When defect chalcopyrite mercury gallium telluride is calculated with PET-OMAD-S (machine-learned potential), the elastic constant C44 is 25.37 GPa, the Poisson's ratio (Hill average) is 0.253, the longitudinal speed of sound in a polycrystal is 2.838 km/s, the transverse speed of sound in a polycrystal is 1.631 km/s and the elastic Debye temperature is 171.3 K.

We ran PET-OMAD-S (machine-learned potential) on In4As3Sb [P3m1] and found that its elastic constant C44 is 19.20 GPa, its Poisson's ratio (Hill average) is 0.308, its Vickers hardness (empirical estimate) is 3.277 GPa, its longitudinal speed of sound in a polycrystal is 3.735 km/s, its transverse speed of sound in a polycrystal is 1.966 km/s and its elastic Debye temperature is 211.1 K.

When ZnHgSe₂ [No. 156] is calculated with PBE, the elastic constant C44 is 16.08 GPa, the Poisson's ratio (Hill average) is 0.334, the longitudinal speed of sound in a polycrystal is 3.316 km/s, the transverse speed of sound in a polycrystal is 1.656 km/s and the elastic Debye temperature is 184.2 K.

We ran PET-OMAD-S (machine-learned potential) on WAl5 [P6322] and found that its elastic constant C44 is 107.2 GPa, its Poisson's ratio (Hill average) is 0.214, its longitudinal speed of sound in a polycrystal is 6.847 km/s, its transverse speed of sound in a polycrystal is 4.131 km/s and its elastic Debye temperature is 550.0 K.

When TiTaRu2 [P4/mmm] is calculated with PET-OMat-S (machine-learned potential), the elastic constant C44 is 82.10 GPa, the Poisson's ratio (Hill average) is 0.352, the longitudinal speed of sound in a polycrystal is 5.255 km/s, the transverse speed of sound in a polycrystal is 2.508 km/s and the elastic Debye temperature is 338.5 K.

We ran PET-OMAD-S (machine-learned potential) on WSi [No. 187] and found that its elastic constant C44 is 194.5 GPa, its Poisson's ratio (Hill average) is 0.312, its longitudinal speed of sound in a polycrystal is 5.382 km/s, its transverse speed of sound in a polycrystal is 2.816 km/s and its elastic Debye temperature is 384.0 K.

When smithsonite (zinc(II) carbonate) is calculated with PET-OMAD-S (machine-learned potential), the elastic constant C44 is 43.00 GPa, the highest zone-centre vibration of the computed cell is 1392 cm⁻¹, the Poisson's ratio (Hill average) is 0.301, the longitudinal speed of sound in a polycrystal is 6.765 km/s, the transverse speed of sound in a polycrystal is 3.607 km/s and the elastic Debye temperature is 569.9 K.

When BaAlSi [No. 187] is calculated with PET-OMAD-S (machine-learned potential), the elastic constant C44 is 35.10 GPa, the Poisson's ratio (Hill average) is 0.196, the longitudinal speed of sound in a polycrystal is 4.867 km/s, the transverse speed of sound in a polycrystal is 2.993 km/s and the elastic Debye temperature is 328.3 K.